Computed values

With r2SCAN meta-GGA, we obtain for a (10-10) slab of Ba3CoC3N3 in P63/m, no. 176 (N termination above Ba, from the bulk band edges) a valence band maximum below the vacuum level of 1.89 eV.
With r2SCAN meta-GGA, we obtain for a (010) slab of FeMgCuLaO6 in Pc, no. 7 (2 O termination above MgO, from the bulk band edges) a valence band maximum below the vacuum level of 6.44 eV.
With HSE06 hybrid DFT, we obtain for a (001) slab of ordered ZnSe0.5S0.5 in P-4m2, no. 115 (half a plane of Zn termination above S, from the bulk band edges) a valence band maximum below the vacuum level of 6.07 eV.
With r2SCAN meta-GGA, we obtain for the (110) surface of Mg2B24C in P-4n2 (ending in 2 B over 2 B and 2 B, from the bulk band edges) a valence band maximum below the vacuum level of 6.69 eV.
Calculations on the (110) surface of BiInO3 in C2/c (ending in half a plane of In over O, from the bulk band edges) with HSE06 hybrid DFT yield a valence band maximum below the vacuum level of 6.48 eV.
Calculations on a (01-1) slab of MgS2O7 in P-1, no. 2 (O termination above S and O, from the bulk band edges) with HSE06 hybrid DFT yield a valence band maximum below the vacuum level of 10.56 eV.
With HSE06 hybrid DFT, we obtain for a (10-1) slab of IrSr3O6 in P21/c, no. 14 (O termination above O and O, from the bulk band edges) a valence band maximum below the vacuum level of 5.92 eV.
Calculations on a (110) slab of thortveitite-type In2Si2O7 (2 O termination above In, from the bulk band edges) with HSE06 hybrid DFT yield a valence band maximum below the vacuum level of 8.60 eV.
Calculations on the (100) surface of GaAlP2 in P-4m2 (ending in AlP over GaP, from the bulk band edges) with HSE06 hybrid DFT yield a valence band maximum below the vacuum level of 5.90 eV.
Calculations on a (101) slab of MgAg2SiTe4 in I-42m, no. 121 (half a plane of Mg termination above Te, from the bulk band edges) with r²SCAN+rVV10 yield a valence band maximum below the vacuum level of 5.47 eV.
With r²SCAN+U, we obtain for a (101) slab of Ni3Nd4O8 in I4/mmm, no. 139 (NiO termination above NiO and O, from the bulk band edges) (remark: 4f levels left out) a valence band maximum below the vacuum level of 4.60 eV.
With r2SCAN meta-GGA, we obtain for a (110) slab of Aurivillius-phase Nb2Bi2SrO9 in Cmc21, no. 36 (O termination above O, Bi and NbO, from the bulk band edges) a valence band maximum below the vacuum level of 6.79 eV.
Calculations on a (100) slab of Al4Sc2Sr6O15 in C2, no. 5 (O termination above SrScO and Al, from the bulk band edges) with HSE06 hybrid DFT yield a valence band maximum below the vacuum level of 5.68 eV.
Calculations on a (101) slab of zircon-type CrCaO4 (O termination above Cr, O and 2 O, from the bulk band edges) with HSE06 hybrid DFT yield a valence band maximum below the vacuum level of 9.91 eV.
With r2SCAN meta-GGA, we obtain for the (311) surface of half-Heusler ScPtSb in F-43m (ending in half a plane of Sc over Pt, from the bulk band edges) a valence band maximum below the vacuum level of 3.73 eV.
With HSE06 hybrid DFT, we obtain for the (10-11) surface of PbSb2O6-type SrSb2O6 in P-31m (ending in O over O and Sb, from the bulk band edges) a valence band maximum below the vacuum level of 8.75 eV.